DFT results

Q: What does r2SCAN give for Mo-doped MgZnO2 (Pmc2₁), 12.5% Mo_Mg, 2.6×10²¹ cm⁻³ (ordered alloy, periodic array of neutral dopants, at the undoped r2SCAN lattice, site symmetry 1, no spin-orbit coupling) (remark: not checked against measurements; the host is distorted throughout the cell; another form is close in energy, and other methods may prefer it)?
A: The theoretical average energy of the spin-majority Mo d gap state, referenced to the valence-band maximum is 2.03 eV, the theoretical bottom of the majority-spin Mo d level in the gap, above the valence band edge is 1.69 eV, the theoretical upper edge of the majority-spin Mo d in-gap level relative to the VBM is 2.40 eV, the percent occupancy of the majority-spin Mo d level in the forbidden gap is 100 % and the Mo-projected weight of the spin-majority Mo d gap state is 63 %.